Simulation summary

Crystal	Symmetry	Functional	Remark	Result
BiPTe2S	P2/m	PET-MAD-S 1.6+D3(BJ) (machine-learned potential)	without LO-TO splitting	maximum zone-center phonon frequency (no LO-TO splitting) 294 cm⁻¹
CaSnSe2	R-3m	GGA-PBEsol	-	shear modulus (VRH average) 30.06 GPa; VRH Young's modulus 75.96 GPa; C11 88.40 GPa; C12 27.62 GPa; C13 41.22 GPa